Calculated properties

At the r²SCAN level, Ni2CuAl2 [C2/c] shows a plasma frequency of 4.20 eV, an rms Fermi velocity ⟨v_F²⟩^(1/2) of 4.74 ×10⁵ m/s, a ρ_0λ product of 14.4 ×10⁻¹⁶ Ω m², a minimum plasma energy ħω_p of 3.69 eV, a ħω_p (max) of 4.50 eV and a product of resistivity and electron mean free path along the most favourable axis of 12.9 ×10⁻¹⁶ Ω m².
According to r²SCAN shifted to the HSE06 gap + spin-orbit coupling, TlBaTeBr [R-3m] has a n_o(589 nm) of 2.92 and a n_c(589 nm) of 2.80.
At the r²SCAN level, PdCu5 [Cmmm] shows a mean atomic volume of 12 Å3/atom.
According to r²SCAN+U, NaCoPaO4 [Imma] has a 2p-projected electron count per O site in the occupied bands of 4.8 and an occupied O 2p band center relative to the valence band maximum of -2.45 eV.
At the HSE level, KMn2SnBr8 [P-3] shows a calculated direct band gap of 1.41 eV and a calculated E_g (with SOC) of 0.58 eV.
According to r²SCAN, ordered W0.5Mo0.5Ni7 [P4/mmm] has a N(E_F) including spin-orbit coupling of 0.85 per eV per atom.
According to r²SCAN, Y2Rh3Pt [R-3m] has a V_zz(Y) of -0.12 ×10²¹ V/m², an Y quadrupolar asymmetry parameter η_Q of 0.00, a V_zz(Rh) of -6.88 ×10²¹ V/m² and a Rh quadrupolar asymmetry parameter η_Q of 0.14.
At the r²SCAN level, MgPt6Al [P4/mmm] shows an average partial charge on magnesium by Bader partitioning of 1.66 e, an average partial charge on platinum by Bader partitioning of -0.64 e and an average partial charge on aluminum by Bader partitioning of 2.18 e.